Computed values

Calculations on hexagonal Ru6GeSi2 (P-6, No. 174) with BEEF-vdW yield a mean atomic volume of 14 A^3/atom. With PET-OMat-S (machine-learned potential), we obtain for rhombohedral CdAlAsSe (R3m, No. 160) (-2% biaxial strain parallel to (0001)) a mean atomic volume of 26 A^3/atom. Calculations on hexagonal NaAcSbH (P-6m2, No. 187) with SevenNet-l3i5+D3(BJ) (machine-learned potential) yield a mean atomic volume of 23 A^3/atom. With WC, we obtain for LiLu2O3H (Immm) a mean atomic volume of 10 A^3/atom. Calculations on trigonal Na2KAt3 (P-3m1, No. 164) with PET-MAD-S 1.6 (machine-learned potential) yield a mean atomic volume of 41 A^3/atom. Calculations on orthorhombic VH (vanadium hydride) (Cccm, No. 66) with PET-MAD-S 1.6 (machine-learned potential) yield a mean atomic volume of 8 A^3/atom. With SevenNet-l3i5 (machine-learned potential), we obtain for Cr2InB2 (Cmmm) (+4.5% uniaxial strain along [010]) a mean atomic volume of 12 A^3/atom. Calculations on monoclinic Ti4As4Te3Se (C2, No. 5) with GGA-PBEsol (remark: doubtful: it relaxed to a cell whose proportions differ from the given one's by over 8%) yield a mean atomic volume of 19 A^3/atom.